Simulation summary

Q: What does PBEsol give for the band of the antisymmetric Si-C stretch of CH3 bonded to Si (mixed with the skeletal bend at Si bonded to two C, Cl and O; rock of CH3 bonded to Si; one mode per cell) at the reacting site after the step O-H* + SiMe3Cl → O-SiMe2Cl* + CH4 on amorphous SiO2 with a surface OH density of 4.1 nm⁻² (A_cell = 1.5 nm²) (remark: not checked against measurements; one small patch, and a learned potential made the glass; the product may have lower forms)?
A: The infrared intensity (per cell, field normal to the surface) is 0.1 km/mol.

Task: estimate the PBEsol result for the band of the antisymmetric deformation of CH3 bonded to Si (18 modes per cell) on Si(111) with a full monolayer of CH3 groups in on-top sites (A_cell = 1.2 nm²) (remark: not checked against measurements).
Answer: infrared intensity (per cell, field normal to the surface) 0.2 km/mol

Q: What does PBEsol give for the band of the N-H stretch of weakly hydrogen-bonded NH bonded to two Si (2 modes per cell) at the reacting site before the step N-H* + MoF6 → N-MoF5* + HF on (0001)-oriented β-Si3N4 with 6.0 NH2 and 6.0 NH surface species per nm² (A_cell = 1.5 nm²) (remark: not checked against measurements; rough, from few k-points)?
A: The infrared intensity (per cell, summed over both in-plane directions) is 880 km/mol.

Task: estimate the r2SCAN+rVV10 result for the band of the skeletal bend at Ge bonded to three Ge and O (mixed with the Hf-O stretch of OH bonded to Ge and Hf; antisymmetric Hf-Cl stretch of Cl bonded to Hf; one mode per cell) at the reacting site after the step O-H* + HfCl4 → O-HfCl3* + HCl on germanium (100)-(2×1) surface with one OH group and one hydrogen atom per dimer and the groups lined up on one side of the row (A_cell = 1.3 nm²) (remark: not checked against measurements; this method's intensities are noisy on Si and Ge, and weak ones by twofold or more; the product may have lower forms).
Answer: infrared intensity (per cell, field normal to the surface) 3.3 km/mol